Computed values

* gaseous TaCl2(OH)⁻, doublet, rearranged, anion of: dichloro(hydroxo)tantalum: ωB97X-D3(BJ) shortest Ta-Cl distance 2.370 Å, Ta-O distance 1.907 Å